DFT results

Q: What does WC give for TiVO3 in Pm-3m (remark: not the ground state)?
A: The magnetic moment is 0.6 μB per atom.

Task: estimate the HSE12s result for orthorhombic In2NiIr2Ti3Mg in Amm2.
Answer: volume per atom 16 Å3/atom

Q: What does PET-OMat-S (machine-learned potential) give for Hf5WCo4 in P4/mmm?
A: The lowest optical-branch frequency at the BZ center (negative for an imaginary mode) is 40.17 1/cm.

Task: estimate the LDA result for trigonal CoMgK2H6 in P-3m1 (at 7.5 GPa).
Answer: density of electronic states g(E) within roughly 0.2 eV on either side of the Fermi level 0.233 states/eV per atom

Q: What does HSE06 give for AgAlSiTe4 in I-4 (+2.4% uniaxial strain along [001])?
A: The effective mass of electrons is 0.49 m_e.

Task: estimate the OFR2 result for tetragonal PbPd5As in P4/mmm (-0.8% biaxial strain in the (001) plane) (remark: doubtful).
Answer: density of electronic states g(E) within roughly 0.2 eV on either side of the Fermi level 0.414 states/eV per atom

Measurements on unstrained CrSi2 (P6222) find a band gap of 0.3 eV (approximate value).
Q: What does HSE06 give for C40 CrSi2 (-1% uniaxial strain along [11-20])?
A: The calculated VBM–CBM gap is 1.4 eV.

Q: What does rVV10 give for ZrVS3Se in Pm (+0.75% uniaxial strain along [010])?
A: The volume per atom is 21 Å3/atom.

Task: estimate the HSEsol result for tetragonal La2AsN in P4/mmm (remark: doubtful: the gap is so narrow that the bands may be crossed or inverted).
Answer: calculated VBM–CBM gap 0.1 eV

Task: estimate the r2SCAN result for LaPd6Bi in P4/mmm.
Answer: heat of formation -0.5 eV atom⁻¹

Q: What does mBJ give for monoclinic H4MnO2Cl2 in C2/m (-1.5% uniaxial strain along [001]) (remark: not the ground state; doubtful: the differences between the cells may be largely numerical noise or rounding)?
A: The effective mass of electrons is 2.48 m_e.

Task: estimate the r2SCAN+rVV10 result for tetragonal AuPt4Hf5 in P4/mmm.
Answer: density of electronic states g(E) within roughly 0.2 eV on either side of the Fermi level 0.806 states/eV per atom